r2SCAN meta-GGA predicts that Co4Sr3Ge4 (I-43m) has a states at the Fermi level of 0.27 per eV per atom.